Q: What does PET-OMat-S (machine-learned potential) give for a neutral Al-on-As antisite (next to 1 Al and 3 Ga) in triclinic Ga$_{2}$Al$_{2}$N$_{3}$As (P1) (32-atom simulation cell, with respect to the elemental phases)?
A: The formation energy is 1.95 eV.